Within HSE06 hybrid DFT, a Rh5Y4Sr(110) slab (P4/mmm) (slab thickness = 9.6 Å) (remark: doubtful: it includes the strain energy of another functional's geometry) is found to have a surface energy of 1.22 J/m².

Within PET-MAD-S 1.6 (machine-learned potential), a Sn2Pb3S2Se3(11-20) slab (R3m) (slab thickness = 4.2 Å) is found to have a surface energy of 0.18 J/m².

The (010) surface of Sr2HfBiO6 (P21/c) (11.9 Å film) was studied in WC (remark: doubtful: it includes the strain energy of another functional's geometry), where its surface energy equals 0.94 J/m².

Within GGA-PBEsol, the (10-10) surface of BaAu6Ge (R-3m) (9.8 Å film) is found to have a surface energy of 0.64 J/m².